Calculations on Nb$_3$Ta$_4$W (Pmna) with DFT-r2SCAN yield an electronic density of states N(E$_F$) with SO coupling of 1.16 per eV per atom and an atomization energy per atom with SOC of 7.10 eV atom⁻¹.
Calculations on FeNi$_{12}$Rh$_5$ (Cmmm) with DFT-r2SCAN yield a Fe magnetic moment of 3.20 μB.